{"compound": "tetragonal BeZnSe2", "space_group": "#122", "system": "compare: mixture", "method": "BEEF-vdW against the same mixture relaxed again", "BEEF-vdW energy relative to the mixture of competing phases [meV atom⁻¹]": 14}
{"compound": "BaYGe2", "space_group": "Cmcm", "system": "compare: mixture", "method": "BEEF-vdW against the same mixture relaxed again", "BEEF-vdW energy relative to the mixture of competing phases [meV atom⁻¹]": 53}
{"compound": "monoclinic Al3LaTe6", "space_group": "#15", "system": "compare: mixture", "method": "BEEF-vdW against the same mixture relaxed again", "BEEF-vdW energy relative to the mixture of competing phases [meV atom⁻¹]": 15}
{"compound": "hexagonal ScZn3N3", "space_group": "#194", "system": "compare: mixture", "method": "BEEF-vdW against the same mixture relaxed again", "BEEF-vdW energy relative to the mixture of competing phases [meV atom⁻¹]": 0.0}